Simulation summary

We ran DFT-HSE06 on Fe replacing Mg in ordered Mg₀.₇₅Cd₀.₂₅Te [P4̄3m] (ordered phase of the alloy) (remark: this method missed its lab check) and found that its highest stable charge is 1 e and its lowest stable charge is -1 e.

When an Al interstitial defect in zinc-blende cadmium telluride is calculated with DFT-HSE06 (remark: a lower state may be missing; a further charge may be stable; this method missed its lab check), the highest stable charge is 3 e and the lowest stable charge is 0.00 e.

When Ru replacing Sc in cubic scandium oxide [Ia3̄] (Wyckoff 8a site, 6-fold coordinated by O, mean neighbour distance 2.12 Å) is calculated with DFT-HSE06, the highest stable charge is 2 e.

When Br replacing S in zinc-blende ZnS is calculated with DD-RSH-CAM (remark: this method missed its lab check), the highest stable charge is 1 e and the lowest stable charge is 0.00 e.

When Ag on Zr's site in Pb2ZrTiO6 [R3m] is calculated with r2SCAN with HSE06 band edges (remark: a charge may not be stable; a further charge may be stable), the highest stable charge is 4 e.

When Sr replacing Ga in ordered Ga₀.₇₅Al₀.₂₅P [P4̄3m] (ordered phase of the alloy) is calculated with DD-RSH-CAM (remark: a charge may not be stable; this method missed its lab check), the highest stable charge is 1 e.

When C replacing Sb in ordered AlSb₀.₁₂₅As₀.₈₇₅ [F4̄3m] (ordered phase of the alloy) is calculated with DD-RSH-CAM (remark: this method missed its lab check), the highest stable charge is 0.00 e and the lowest stable charge is -1 e.

We ran r2SCAN with HSE06 band edges on an Ag interstitial defect in zinc-blende cadmium sulfide (remark: a lower state may be missing) and found that its highest stable charge is 1 e and its lowest stable charge is 0.00 e.